Simulation summary

PBE0-D3(BJ) on r2SCAN+rVV10 geometries run on GeSe with an amorphous structure, reaction Ge-Ge + CH3OH → Ge-OCH3 + H-Ge of one molecule with one Ge-Ge bond, cleaving one typical 2.47 Å bond, attacked Ge center with 2 Se and 2 Ge ligands, leaving Ge with 2 Se and 2 Ge, angles to the bond at the leaving atom 91°, 102° and 151° (remark: a learned potential made the glass) finished: computed gap of the cell at Γ (before the molecule comes) = 1.97 eV, computed gap of the cell at Γ (with the molecule beside it, before it reacts) = 1.92 eV, computed gap of the cell at Γ (at the transition state) = 1.91 eV, computed gap of the cell at Γ (in the product) = 1.92 eV
PBE0-D3(BJ) on r2SCAN+rVV10 geometries run on amorphous HfAl2O5, reaction Hf-O + NH3 → Hf-NH2 + H-O of one molecule with one Hf-O bond, at one 2.12 Å bond picked as typical, with the attacked Hf bonded to 6 O, and the leaving O to 2 Al and 1 Hf at angles of 117° and 132° to the bond (remark: a learned potential made the glass) finished: computed gap of the cell at Γ (before the molecule comes) = 6.58 eV, computed gap of the cell at Γ (with the molecule beside it, before it reacts) = 6.68 eV
PBE0-D3(BJ) on r2SCAN+rVV10 geometries run on InGaZnO4 with an amorphous structure, reaction In-O + H2 → In-H + H-O of one molecule with one In-O bond, one typical site with d(In–O) = 2.19 Å, CN(attacked In) = 6 O, CN(leaving O) = 4 In, ∠In–O–In = 108°, 112° and 139° to this bond (remark: a learned potential made the glass; reducing the cations instead may be far more favourable) finished: computed gap of the cell at Γ (at the transition state) = 3.19 eV, computed gap of the cell at Γ (in the product) = 3.49 eV
PBE0-D3(BJ) on r2SCAN+rVV10 geometries run on amorphous La2Si2O7, reaction Si-O + CH3OH → Si-OCH3 + H-O of one molecule with one Si-O bond, at one 1.63 Å bond picked for a low transition state and for a low product, with the attacked Si bonded to 4 O, and the leaving O to 1 Si and 2 La at angles of 100° and 130° to the bond (remark: a learned potential made the glass; the highest of 2 saddles) finished: computed gap of the cell at Γ (at the transition state) = 6.83 eV
PBE0-D3(BJ) on r2SCAN+rVV10 geometries run on Si4O5N2 with an amorphous structure, reaction Si-N + HBr → Si-Br + H-N of one molecule with one Si-N bond, one typical site, r(Si–N) = 1.73 Å, CN of attacked Si = 3 O + 1 N, CN of leaving N = 3 Si, θ(Si–N–Si) = 111°, 117° from the reacting bond (remark: a learned potential made the glass; the highest of 2 saddles; the attacked bond doesn't fully break) finished: computed gap of the cell at Γ (at the transition state) = 5.49 eV
PBE0-D3(BJ) on r2SCAN+rVV10 geometries run on amorphous As2Se3, reaction As-As + HF → As-F + H-As of one molecule with one As-As bond, at one 2.52 Å bond picked as typical, with the attacked As bonded to 2 Se and 1 As, and the leaving As to 2 Se and 1 As at angles of 93° and 106° to the bond (remark: a learned potential made the glass; the highest of 3 saddles; a higher saddle may lie on the way) finished: computed gap of the cell at Γ (at the transition state) = 2.54 eV
PBE0-D3(BJ) on r2SCAN+rVV10 geometries run on Ga2O3 with an amorphous structure, reaction Ga-O + H2 → Ga-H + H-O of one molecule with one Ga-O bond, attack on Ga bonded to 4 O, cleaving one typical 1.87 Å bond to O that links 3 Ga, at 111° and 121° to that bond (remark: a learned potential made the glass) finished: computed gap of the cell at Γ (before the molecule comes) = 4.58 eV, computed gap of the cell at Γ (with the molecule beside it, before it reacts) = 4.60 eV
PBE0-D3(BJ) on r2SCAN+rVV10 geometries run on Zr2Al2O7 with an amorphous structure, reaction Al-O + H2 → Al-H + H-O of one molecule with one Al-O bond, for cleavage of one typical Al–O bond of length 1.83 Å, Al center bound to 5 O, departing O bound to 2 Al and 1 Zr, angles at O of 105° and 152° to the bond (remark: a learned potential made the glass) finished: computed gap of the cell at Γ (before the molecule comes) = 6.10 eV, computed gap of the cell at Γ (with the molecule beside it, before it reacts) = 6.10 eV, computed gap of the cell at Γ (at the transition state) = 5.84 eV, computed gap of the cell at Γ (in the product) = 5.91 eV